Calculated properties

Within r²SCAN, chromium at the Σ7 (321)[-111] symmetric tilt grain boundary in body-centered cubic molybdenum (substitutional at the most open Mo site, one solute per 0.93 nm²) (remark: this method missed its lab check) is found to have an impurity segregation energy with respect to the substitutional position in bulk Mo (negative = attractive) of 0.12 eV. Au at the coincidence boundary between Mo (110) and Ru (0001) (A = 1.05 nm² per solute, coincidence lattice of 15:16 surface meshes, azimuthal rotation 24.7°, Ru strained by 3% and 0.9%) was studied in GGA-PBEsol (remark: not checked against measurements; an idealized interface, with no sites tried inside the Ru), where its E_seg,min (from a bulk Mo substitutional site, negative if bound) equals -0.71 eV.